Within HSE06-D3(BJ)//r2SCAN+rVV10, the etch step (*Si)3SiH + HF(g) + H2O(g) → (*Si)3SiF + H2(g) + H2O(g) (HF replacing H, with H2O as the proton's relay) on H-terminated Si(111) with one H per top-layer Si atom (1.15 nm² cell) (remark: r2SCAN+rVV10 missed its lab check on barriers) is found to have a ΔE‡ relative to the adsorbed state of 1.30 eV, a relative energy of the transition state, with the separated reactants as zero of 0.67 eV and a backward barrier from the adsorbed product state of 1.79 eV.
Within r2SCAN+rVV10, the etch step *Ru + *Cl → RuCl(g) (the Ru is an adatom, and takes Cl from the terrace) on Ru(0001) with a terrace Cl coverage of 1.0 nm⁻² (1.01 nm² cell) (remark: a structure isn't fully relaxed) is found to have a ruthenium-chlorine distance in the transition-state geometry, for the bond that forms of 2.80 Å, a Ru–Cl separation at the saddle point (shortest of 3 bonds broken in the reaction) of 2.42 Å, a Ru–Cl separation at the saddle point (longest of 3 bonds broken in the reaction) of 3.62 Å and a lower-bound estimate of the imaginary harmonic frequency at the transition state of 85 cm-1.
The etch step (*N)3Si(NH2) + HF(g) → (*N)2SiF(NH2) + *NH (HF breaking the Si-N back bond, with a neighbouring group of the surface as the proton's relay) on amorphous Si$_3$N$_4$ slab bearing 4.3 NH$_2$ and 4.3 NH per square nanometer of surface (at the Si that starts bonded to N at 1.72, N at 1.75, N at 1.77 and N at 1.77 Å, whose 1.77 Å bond breaks, 1.16 nm² cell) was studied in r2SCAN+rVV10 (remark: one patch of a glass that a learned potential made; one site of one small amorphous model; the saddle covers only a later part of the step; the surface is metastable, as it has a lower form), where its Si-F distance at the transition state (a bond that the reaction forms) equals 1.61 Å, its N-H distance at the transition state (a bond that the reaction forms, shorter of two) equals 1.02 Å, its N-H distance at the transition state (a bond that the reaction forms, longer of two) equals 1.43 Å, its fluorine–hydrogen separation in the transition state for the bond that breaks equals 3.85 Å, its nitrogen–hydrogen separation in the transition state for the bond that breaks equals 1.27 Å and its silicon–nitrogen separation in the transition state for the bond that breaks equals 2.92 Å.
Within CCSD(T)//ωB97X-D3(BJ), the gas-phase dissociation BCl(OEt) → BCl + OEt (remark: not checked against measurements; a structure keeps a stray imaginary mode) is found to have a D_0 of 4.03 eV.
Au$_3$Ga$_2$Rb [Pnma] (r2SCAN structure, axes b < c < a) was studied in DFT-r2SCAN, where its G/A (ballistic) across (001) equals 0.168 ×10¹⁵ S/m², its G/A (ballistic) across (100) equals 0.215 ×10¹⁵ S/m², its G/A (ballistic) across (010) equals 0.317 ×10¹⁵ S/m², its G/A (ballistic) across (110) equals 0.311 ×10¹⁵ S/m², its G/A (ballistic) across (101) equals 0.180 ×10¹⁵ S/m² and its G/A (ballistic) across (011) equals 0.268 ×10¹⁵ S/m².
Within r2SCAN+rVV10, the reaction [C5H7O2]* + Ru(tmm)(CO)3 → [C5H7O2]Ru(tmm)(CO)2* + CO (Ru(tmm)(CO)3 = tricarbonyl(trimethylenemethane)ruthenium) at a full inhibitor layer of acetylacetone (enol) (bound by Hacac + OH* → C5H7O2* + H2O; 3.6 per nm²) on amorphous Al$_2$O$_3$ film surface with an areal OH density of 7.2/nm² (1.11 nm² cell) (remark: an unconfirmed saddle; one patch of a glass that a learned potential made; the slab has a lower form) is found to have a reacting Ru-O distance at the transition state of 2.80 Å and a reacting Ru-C distance at the transition state of 2.78 Å.
Br on O's site in beta-Ga2O3 [C2/m] (on the 4i site with 3 Ga neighbours at a mean 1.91 Å) was studied in DD-RSH-CAM (remark: a further charge may be stable; this method missed its lab check), where its lowest charge state that is stable equals 0.00 e.
the gas-phase dissociative ionization e⁻ + GeH2Me2 → GeHMe2⁺ + H + 2 e⁻ was studied in PBE0-D3(BJ)//ωB97X-D3(BJ) (remark: not checked against measurements), where its reaction threshold energy from thermochemistry at 0 K equals 10.22 eV.